Within RPBE, Pb substituting for In (next to 1 P and 3 Sb) in In2PSb in R3m (1 in 14) (remark: doubtful: it includes the strain energy of another functional's geometry) is found to have a substitution energy of 1.02 eV.

A Si-for-Sb substitution (Si_{Sb}) in ordered AlAs₀.₈Sb₀.₂ in I-4 (site fraction 1/4) was studied in DFT (PBE), where its substitution energy equals 1.35 eV.

A Se-for-P substitution (Se_{P}) in barium manganese phosphide BaMn₂P₂ in I4/mmm (site fraction 1/10) was studied in DFT (PBEsol), where its substitution energy equals 0.35 eV.

Hg substituting for Al in InGa2AlO6 in R3 (1 in 4) was studied in PBEsol+D3 (remark: doubtful: it includes the strain energy of another functional's geometry), where its substitution energy equals 8.87 eV.

Within DFT (PBE), a Na-for-Mg substitution (Na_{Mg}) in ordered MgGa₀.₅Al₁.₅O₄ in C2/m (site fraction 1/4) is found to have a substitution energy of 4.87 eV.

Within r2SCAN meta-GGA, a Mo-for-Zr substitution (Mo_{Zr}) in zirconium tantalum carbide ZrTa₄C₅ in R-3m (site fraction 1/4) is found to have a substitution energy of 2.57 eV.

Within DFT (PBE), W substituting for Mo (site 3 of 3) in Ti3Mo3Al2C4 in P3m1 (1 in 12) is found to have a substitution energy of 0.21 eV.

Within DFT (PBEsol), a P-for-As substitution (P_{As}) (next to 2 Al and 2 In) in indium aluminum arsenide In₂AlAs₃ in I-4m2 (site fraction 1/15) is found to have a substitution energy of -0.09 eV.

Within r2SCAN meta-GGA, an As-for-Te substitution (As_{Te}) (next to 3 Cd and 1 Mg) in ordered Mg₀.₅Cd₀.₅Te in P3m1 (site fraction 1/18) is found to have a substitution energy of 1.82 eV.

A Br-for-O substitution (Br_{O}) (site 2 of 3) in strontium lanthanum aluminate in I4mm (site fraction 1/20) was studied in DFT (PBEsol), where its substitution energy equals 5.10 eV.

Ga substituting for Si in NaAlSi in P4/nmm (1 in 8) was studied in DFT-LDA, where its substitution energy equals 0.02 eV.

O substituting for N in WN in P63mc (1 in 18) was studied in r2SCAN meta-GGA, where its substitution energy equals -1.97 eV.